DFT results

formula & space group & system & functional & result \\
\hline
LaMgSn$_{6}$ & P4/mmm, tetragonal & Mössbauer signal from 119Sn nuclei & r2SCAN meta-GGA & site-averaged isomer shift δ$_{IS}$ (CaSnO$_{3}$ or SnO$_{2}$ reference) 2.56 mm/s \\
TlCrH$_{2}$Cl$_{8}$ & P-1, triclinic & - & r2SCAN+U+rVV10 & Tl 6s electron count per atom (filled states) 1.1; occupied Tl 6s band center relative to the valence band maximum -5.75 eV; Tl 6p electron count per atom (filled states) 1.3; Cr 3d electron count per atom (filled states) 4.5; occupied Cr 3d band center relative to the valence band maximum -1.94 eV; H 1s electron count per atom (filled states) 0.5 \\
Sr3Cu4Al2 & C2/m & - & r2SCAN meta-GGA & single-crystal elastic constant C44 35.6 GPa; single-crystal elastic constant C55 18.8 GPa; single-crystal elastic constant C66 18.6 GPa; single-crystal elastic constant C15 -12.3 GPa; single-crystal elastic constant C25 2.9 GPa; single-crystal elastic constant C35 -1.9 GPa \\
NiRu$_{4}$Ir$_{5}$ & P4/mmm, tetragonal & - & r2SCAN meta-GGA & mean imaginary part of the interband dielectric function from 800 to 2500 nm 85 \\